First-principles data

r2SCAN run on Hf₃GeN in Cmcm, orthorhombic finished: formation energy from the elements = -1.24 eV/atom
HSE06 run on Rb₃P₇ (trirubidium heptaphosphide) in R3c, rhombohedral finished: formation energy from the elements = -0.46 eV/atom
r2SCAN run on Y₂Fe₅Ni₃B₂ in P6mm, hexagonal finished: formation energy from the elements = -0.29 eV/atom
PBE run on NaLi₄F₅ in C2/m, monoclinic finished: formation energy from the elements = -2.87 eV/atom
r2SCAN run on Rh2O3 in C2/m finished: formation energy from the elements = -0.74 eV/atom; vs measured: Rh2O3 (phase not stated): formation enthalpy = -382.39 kJ/mol (298 K)
r2SCAN+U run on MnTcF₆ in R3̄, rhombohedral finished: formation energy from the elements = -2.69 eV/atom
r2SCAN+U run on Na₂NiIO₆ in C2/c, monoclinic finished: formation energy from the elements = -1.14 eV/atom
r2SCAN run on MgBe2H6 in P-1 finished: formation energy from the elements = -0.13 eV/atom
HSEsol run on Li₄Sr₃Ge₂N₆ in C2/m, monoclinic finished: formation energy from the elements = -0.66 eV/atom
r2SCAN run on Na₂CaCuF₇ in Cmmm, orthorhombic finished: formation energy from the elements = -2.89 eV/atom
r2SCAN+rVV10 run on RbFeCl4 in I41/a finished: formation energy from the elements = -1.60 eV/atom
PBE run on Sc₂Hf₅O₁₃ in Cm, monoclinic finished: formation energy from the elements = -3.44 eV/atom
PBE run on RbSmSe₂ in R3̄m, rhombohedral finished: formation energy from the elements = -1.74 eV/atom
r2SCAN+rVV10 run on RbAgBi₂Se₄ in R3̄m, rhombohedral finished: formation energy from the elements = -0.62 eV/atom
r2SCAN run on Tl₂SiCl₆ in Fm3̄m, cubic finished: formation energy from the elements = -1.28 eV/atom
r2SCAN+rVV10 run on RbMn₂AsS in Pnma, orthorhombic finished: formation energy from the elements = -0.83 eV/atom
r2SCANh run on NaBeP in P4/nmm, tetragonal finished: formation energy from the elements = -0.57 eV/atom
r2SCAN run on Mg2VB6 in P6/mmm finished: formation energy from the elements = -0.36 eV/atom
r2SCAN+D4 run on Au3IrI6 in R-3 finished: formation energy from the elements = -0.09 eV/atom
HSE06 run on Rb₂NaAsF₆ in Fm3̄m, cubic finished: formation energy from the elements = -2.56 eV/atom
r2SCAN+D4 run on (PH4)(PI2Cl)I in P1 finished: formation energy from the elements = -0.17 eV/atom
r2SCAN run on Cs2NaAsO4 in P21/m finished: formation energy from the elements = -1.88 eV/atom
PBE run on CmB₆ in Pm3̄m, cubic finished: formation energy from the elements = -0.42 eV/atom
r2SCAN run on GdAu₂ in Imma, orthorhombic finished: formation energy from the elements = -0.80 eV/atom